crystal & system & functional & remark & shortest adsorbate-surface Mo-Mo bond length [Å] & minimum adsorbate–surface O–Mo distance [Å] & longest Mo–C bond in the adsorbed species [Å] & r_max(C–C), adsorbate-internal bonds [Å] & internal Mo-O bond length of the adsorbate [Å] \\
\hline
MoO(CH2CHCH2) adsorbed on Mo(110) precovered with 10.7 O per nm² & 1.12 nm² cell & rev-vdW-DF2 & the layer rearranges into a higher form than its reference, and a lower one may exist; the layer has a lower arrangement that the search missed & 2.46 & 2.10 & 2.33 & 1.42 & 1.94 \\